First-principles data

Compound	Space group	Theory	Remark	Energy relative to the composition-weighted average of Co<sub>3</sub>Ni<sub>5</sub> and Co<sub>3</sub>Cu<sub>5</sub> in their P2/m forms [meV/atom]
Ni<sub>4</sub>CuCo<sub>3</sub>	P2/m	DFT (r2SCAN)	doubtful: it includes the strain energy of another functional's geometry	19.18